| crystal | space group | theory | result |
|---|---|---|---|
| ZrRu2Si2 | I4/mmm | r2SCAN meta-GGA | interband ε2 (0.5 eV) 29; interband ε2 (0.75 eV) 31; interband ε2 (1 eV) 27; interband ε2 (1.25 eV) 14; interband ε2 (1.5 eV) 13; interband ε2 (2 eV) 12 |
| Ca2VO3 | P-3m1 | r2SCAN meta-GGA | mean spins with what they induce (V) 2.83 μB |